First-principles data

Crystal & System & Method & Remark & IR band intensity per simulation cell (sum over both field directions parallel to the surface) [km/mol] \\
\hline
clean Si(111)-2×2 with adatoms & band of the symmetric B-H stretch of BH3 bonded to Si (one mode per cell) at the reacting site after the step B2H6(g) → BH3* + BH3(g) (at an adatom and the nearest rest atom (bare Si and bare Si)), 1.5 nm² cell & DFT (PBEsol) & not checked against measurements; the product may have lower forms; rough, from few k-points & 0.8 \\